Computed values

Formula, System, Method, Remark, Lowest segregation energy relative to the same kind of site in bulk MoSi₂ (negative if bound) [eV]
symmetric [11̄0] tilt grain boundary on the (112) plane of C11b MoSi₂ containing Sn in place of Mo, 1.22 solute atoms per nm², r2SCAN meta-GGA, not checked against measurements, -2.23